{"compound": "Zr₄S₅SeTe₂", "space_group": "Pm", "system": "2D form, 1 ML", "method": "mBEEF", "electron affinity [eV]": 5.22}
{"compound": "Cs2CdGeTe4", "space_group": "I-42m", "system": "(100) surface, 4.5 Å film", "method": "r²SCAN", "electron affinity [eV]": 3.49}
{"compound": "IrAsTe (010)", "space_group": "Pca2₁", "system": "film 6.2 angstroms in thickness", "method": "HSE", "electron affinity [eV]": 4.09}
{"compound": "Bi2Sb4SeTe8", "space_group": "C2/m", "system": "sheet, 2 layers", "method": "r2SCAN+D4", "electron affinity [eV]": 4.36}